bare copper(111), reaction C3H7O* → C3H7* + O* at a full inhibitor layer of isopropanol (bound by iPrOH → C3H7O* + ½ H2; 3.4 per nm²), lateral cell area: 1.48 nm² by r²SCAN+rVV10 -> d_TS(O–C) of the bond cleaved in the reaction 2.21 Å, lower limit on the imaginary-mode wavenumber at the TS 340 cm-1